DFT results

DFT (LDA) predicts that NiPt2Cu2Ga (space group P2/m, #10) (remark: doubtful: it includes the strain energy of another functional's geometry) has an E_mix (ref. Ni3Cu2Ga and Pt3Cu2Ga, both Cmmm) of -11.77 meV per atom.